Computed values

underdense amorphous InGaZnO$_4$ of density 5.24 g/cm³, O atom (neighbours Ga at 1.87 Å (which has 4 O), Zn at 1.96 Å (4 O), In at 2.04 Å (5 O)), pristine structure from quench run 3, 1 eV line broadening, absolute energy scale set by the measured peak of ZnO; r2SCAN with half a core hole (remark: such values missed their lab check; a learned potential made the glass); O K-edge XANES onset energy at σ = 0.25 Mb: 531.99 eV; O K-edge XAS intensity-weighted average energy (IWAE, 528–548 eV): 538.67 eV; photon energy at the only peak of the oxygen K-edge X-ray absorption spectrum: 536.2 eV